Simulation summary

## tetragonal Co₆MnTi (space group No. 123), +0.5% biaxial strain in the (001) plane
v2-sregTM results
density of states within about 0.2 eV of the Fermi energy: 1.149 states/eV per atom
spin polarisation of the electronic states near the Fermi level: -22.44 %
highest spin magnetic moment among all atomic sites: 1.105 Bohr magnetons

## rhombohedral Se₃Ti₂ (space group No. 166)
HISS results
calculated E_gap: 0.0 eV

## Ti6RuRh (space group I4/mmm)
HSE06 results
frequency of the lowest Γ-point optical mode (negative values denote imaginary frequencies): 167.0 cm⁻¹

## orthorhombic Ba₃O₄Sn (space group No. 25)
PBEsol results
ΔEf: -2.3 eV per atom

## tetragonal Ag₃CuS₂ (space group No. 88), -1.6% biaxial strain in the (001) plane
PBEsol results
remark: doubtful
k at 589 nm: 1.482

## hexagonal FeGaSnZr₆ (space group No. 174), -3% biaxial strain in the (0001) plane
r2SCAN results
cell volume per atom: 20 Å³/atom

## tetragonal BeCdSe₄Ti (space group No. 82)
PET-MAD-S 1.6 (machine-learned potential) results
C44: 22.42 GPa
Hill-averaged Poisson ratio: 0.297
vL (polycrystal): 3.496 km s⁻¹
polycrystalline transverse sound velocity: 1.879 km s⁻¹
ΘD (elastic): 212.4 K

## monoclinic RbRuSe₂ (space group No. 15), at 1.5 GPa
HLE17 results
density of states within about 0.2 eV of the Fermi energy: 0.881 states/eV per atom

## KZnCoH6 (space group P312)
SevenNet-0+D3(BJ) (machine-learned potential) results
remark: doubtful
bulk modulus B0: 41 GPa

## orthorhombic triiron boride (space group No. 62), +1% biaxial strain in the (010) plane
PBEsol results
cell volume per atom: 9 Å³/atom

## Ca2Pd4AgSb3 (space group P-4m2)
HSE06 results
calculated E_gap: 0.0 eV

## Zn2AlNS2 (space group Cmc21)
LDA results
calculated E_gap: 2.3 eV

## cubic AsF₆RbTl₂ (space group No. 225)
LAK results
CBM effective mass: 0.73 m₀

## tetragonal Au₂Ge₂U (space group No. 139)
HSE06 results
remark: not the ground state
net spin moment: 0.6 μB per atom

## orthorhombic Co₁₀FeNi (space group No. 25), at 20 GPa
OFR2 results
net spin moment: 1.6 μB per atom

## orthorhombic C₈O₄Te₂ (space group No. 29)
PBEsol+D3(BJ) results
remark: doubtful: it includes the strain energy of another functional's geometry
ΔEf: 0.1 eV per atom

## hexagonal AlB₂N₃ (space group No. 176)
r2SCAN+SOC results
CBM effective mass: 0.42 m₀

## orthorhombic Cr₂HgN (space group No. 59)
OFR2 results
density of states within about 0.2 eV of the Fermi energy: 0.653 states/eV per atom
spin polarisation of the electronic states near the Fermi level: -19.24 %
highest spin magnetic moment among all atomic sites: 2.822 Bohr magnetons

## orthorhombic CPV₃ (space group No. 63), +0.5% biaxial strain in the (001) plane
PBEsol+DMFT results
calculated E_gap: 0.0 eV

## tetragonal calcium carbide (space group No. 139), at 4 GPa
PBEsol results
unit-cell parameter a: 3.734 angstrom
c-axis length: 6.273 angstrom
ρ_calc: 2.434 g/cm³
mean NN distance: 1.675 angstrom
min. C–1NN distance: 1.259 angstrom
d_max from C to its first coordination shell: 1.259 angstrom
observed: CaC2 (C11 tetragonal, I4/mmm) at ambient pressure: a = 3.87, c = 6.37 Å; CaC2 (tetragonal, I4/mmm) at ambient pressure: density = 2.22 g/cm³ (298 K)

## tetragonal InSn₃ (space group No. 122)
LAK results
remark: doubtful: the k-mesh, or the interpolation on it, may be too coarse
density of states within about 0.2 eV of the Fermi energy: 0.386 states/eV per atom

## monoclinic Mo₅Ta₂ (space group No. 12), on the lattice of V2Mo5
HSE06 results
density of states within about 0.2 eV of the Fermi energy: 0.361 states/eV per atom
G_VRH: 155.0 GPa
Hill Young's modulus EH: 408.7 GPa
Hill-averaged Poisson ratio: 0.319
vL (polycrystal): 6.540 km s⁻¹
polycrystalline transverse sound velocity: 3.373 km s⁻¹

## cubic CuMg₂ (space group No. 225), on the lattice of Mg2Ni
CHGNet 0.3.0 (machine-learned potential) results
frequency of the lowest Γ-point optical mode (negative values denote imaginary frequencies): 175.3 cm⁻¹

## orthorhombic BeMg₅NiS₈ (space group No. 71)
TASK results
calculated minimum direct band gap: 0.924 eV

## TiW2TaSi4 (space group Pmm2)
PET-OMAD-S (machine-learned potential) results
cell volume per atom: 15 Å³/atom

## monoclinic AlPRb (space group No. 12), +1.6% uniaxial strain along [010], other dimensions held
GLLB-SC results
calculated E_gap: 1.6 eV

## triclinic GeO₆SiSn (space group No. 1), +2.4% biaxial strain in the (010) plane
r2SCAN results
unit-cell parameter a: 4.995 angstrom
length of lattice vector b: 5.125 angstrom
c-axis length: 5.894 angstrom
ρ_calc: 3.956 g/cm³
mean NN distance: 1.700 angstrom
min. Si–1NN distance: 1.619 angstrom

## triclinic CH₃N₃O₂Se (space group No. 2)
HSE06+BSE results
ground-state direct-exciton binding energy: 3.078 eV
excitation energy of the lowest-lying bright excitonic state: 3.213 eV

## cubic Al₆O₁₂Pb₄Te (space group No. 217)
HSE06 results
CBM effective mass: 0.74 m₀

## cubic AgCa (space group No. 221)
SevenNet-0 (machine-learned potential) results
vL (polycrystal): 3.536 km s⁻¹
polycrystalline transverse sound velocity: 1.804 km s⁻¹
ΘD (elastic): 203.8 K

## tetragonal Fe₅NiPd₃Pt (space group No. 99), -0.5% biaxial strain in the (100) plane
PBEsol results
cell volume per atom: 13 Å³/atom

## tetragonal FeTa₄Zn (space group No. 123)
HSE06 results
density of states within about 0.2 eV of the Fermi energy: 0.591 states/eV per atom